First-principles data

Compound, Space group, Theory, Remark, Result
RaV2O5, Pmmn, HSE06 hybrid DFT, -, magnitude of the largest V magnetic moment within atomic spheres 0.71 μB
In2AlP3, I-4m2, r2SCAN meta-GGA, -, average QTAIM atomic volume of In 21.0 Å3; average QTAIM atomic volume of Al 6.8 Å3; average QTAIM atomic volume of P 31.4 Å3
Ca3SbTe, Cmce, r²SCAN+rVV10, -, "5s orbital population per Sb atom (occupied states) 1.8; antimony 5s band centre (filled states only, valence band top at zero) -9.27 eV; 5p orbital population per Sb atom (occupied states) 4.9; antimony 5p band centre (filled states only, valence band top at zero) -2.29 eV; 5s orbital population per Te atom (occupied states) 1.9; tellurium 5s band centre (filled states only, valence band top at zero) -12.20 eV"
Ti4NbRu5, P4/mmm, r2SCAN meta-GGA, -, unscreened plasma frequency 3.85 eV; Fermi velocity vF (rms) 4.94 ×10⁵ m/s; figure of merit ρ0λ 17.9 ×10⁻¹⁶ Ω m²; lowest plasma frequency ωp 2.85 eV; maximum plasma frequency 4.26 eV; figure of merit ρλ along the optimal transport axis 14.9 ×10⁻¹⁶ Ω m²
SnSeS, C2/m, r²SCAN+rVV10, -, average QTAIM atomic volume of Sn 15.5 Å3; average QTAIM atomic volume of Se 31.4 Å3; average QTAIM atomic volume of S 28.4 Å3
Pb3CuO4, Cmcm, r²SCAN+rVV10, -, E_form -1.1 eV per atom
NaTiNbSe4, Cm, r2SCAN meta-GGA, -, V/N 24 A^3/atom
C10H10CdCl2N2S2, C2/c, HSE06 hybrid DFT, -, calculated VBM–CBM gap 3.3 eV
ThNi2Ge2, I4/mmm, r2SCAN meta-GGA, -, wavelength of the reflectance dip 410 nm; reflectance at the dip minimum 35 %
Sc3Pd4In4, Immm, r2SCAN meta-GGA, -, g(EF) 0.43 per eV per atom
Hf2TiRh3, Immm, r2SCAN meta-GGA, "metallic, and in good metals electrons carry most of the heat", Pugh ratio (K/G) 2.81; vl 4.90 km s⁻¹; transverse sound velocity 2.40 km s⁻¹; Debye sound velocity vD 2.70 km s⁻¹; θD 315 K; minimum lattice thermal conductivity 0.83 W/mK
4H-SrMnO3, P63/mmc, r²SCAN+SOC, -, magneto-crystalline anisotropy energy density K_MCA -0.18 MJ/m³; MCA energy -0.066 meV per magnetic atom
Ba2YAlO5, P21/c, r2SCAN meta-GGA, -, electron density-of-states effective mass 0.63 m_0; electron effective density of states (Nc) at 300 K 1.3e+19 per cm³; energy offset of the second conduction band from the first 0.30 eV; valence-band hole effective mass 5.6 m_0; hole density-of-states effective mass 8.3 m_0; valence-band effective DOS at 300 K 6e+20 per cm³
C17H11MnN5S2, C2/c, r²SCAN+rVV10, -, fully spin-polarised energy range at the top of the valence band 1.14 eV; energy of the other spin channel's band edge above the conduction band minimum 0.28 eV
MgNiIn2, Cmcm, r2SCAN meta-GGA, -, wavelength of the reflectance dip 630 nm; reflectance at the dip minimum 54 %
Cs2Cu2F7, C2/m, r²SCAN shifted to the HSE06 gap, -, static index of refraction (electronic only) 2.21; ion-clamped dielectric constant 4.88; long-wavelength birefringence 1.443; optical birefringence at 589 nm 1.722; threshold energy for direct absorption of 1 per micrometer 1.13 eV; calculated onset energy in excess of the band gap Eg 0.00 eV
AgCu3Cr8Se16, R3m, r2SCAN meta-GGA, -, g(EF) 0.34 per eV per atom
Ce2CoTiS5, Cmc21, HSE06 hybrid DFT, -, calculated Eg^dir 0.82 eV
UCm3O7, Cmcm, r²SCAN+U, -, dNN(U–O) 2.12 Å; Cm–O nearest-neighbor distance 2.30 Å
SrIn2Se4, I422, r²SCAN+rVV10, -, "5s orbital population per In atom (occupied states) 1.0; indium 5s band centre (filled states only, valence band top at zero) -5.56 eV; 5p orbital population per In atom (occupied states) 1.6; 4p orbital population per Se atom (occupied states) 4.7; selenium 4p band centre (filled states only, valence band top at zero) -1.68 eV"
Ni3Ge2, Pnma, r2SCAN meta-GGA, -, L* value 77; CIE 1976 a* coordinate 2; CIELAB b* 10; chroma C* 10
Ca6Cr2N6H, R-3, r2SCAN meta-GGA, -, Pugh ratio (K/G) 1.38; vl 7.45 km s⁻¹; transverse sound velocity 4.52 km s⁻¹; Debye sound velocity vD 5.00 km s⁻¹; θD 614 K; minimum lattice thermal conductivity 1.6 W/mK
K2CaNpF8, I-4m2, r²SCAN+U, -, "2p orbital population per F atom (occupied states) 5.6; fluorine 2p band centre (filled states only, valence band top at zero) -3.05 eV"
AgTeS2O8, C2/m, r²SCAN+rVV10, -, "3p orbital population per S atom (occupied states) 1.2; sulfur 3p band centre (filled states only, valence band top at zero) -7.21 eV; 2p orbital population per O atom (occupied states) 4.8; oxygen 2p band centre (filled states only, valence band top at zero) -4.16 eV"